Computed values

At the r²SCAN+rVV10 level, the reaction Se-Se + H2 → Se-H + H-Se of one molecule with one Se-Se bond in non-crystalline As2Se3 (at one 2.37 Å bond picked for a low transition state, with the attacked Se bonded to 1 Se and 1 As, and the leaving Se to 1 Se and 1 As at an angle of 86° to the bond, before the molecule comes) (remark: a learned potential made the glass) shows a QTAIM charge of the attacked Se center of -0.15 e and a QTAIM charge of the leaving Se atom of -0.19 e.